DFT results

Q: What does r2SCAN+rVV10 give for MnTe<sub>2</sub>Ti (Pbcn)?
A: The mass per unit volume is 6.28 g/cm^3, the decomposition energy (negative if stable) is 33 meV/atom, the atomisation energy per atom is 4.01 eV/atom and the total DOS at the Fermi energy is 0.07 per eV per atom.

Task: estimate the r2SCAN+rVV10 result for Hg<sub>3</sub>Te<sub>4</sub>Tl<sub>2</sub> (Pmc2<sub>1</sub>).
Answer: mass per unit volume 8.69 g/cm^3, decomposition energy (negative if stable) 41 meV/atom and atomisation energy per atom 2.08 eV/atom

Task: estimate the r2SCAN+U result for Mn<sub>2</sub>Rh<sub>2</sub>S<sub>5</sub> (Pca2<sub>1</sub>).
Answer: mass per unit volume 4.84 g/cm^3 and decomposition energy (negative if stable) 36 meV/atom

Q: What does r²SCAN give for CoPd<sub>2</sub>Zr (P3m1)?
A: The mass per unit volume is 9.99 g/cm^3, the decomposition energy (negative if stable) is 95 meV/atom, the atomisation energy per atom is 5.19 eV/atom and the total DOS at the Fermi energy is 0.30 per eV per atom.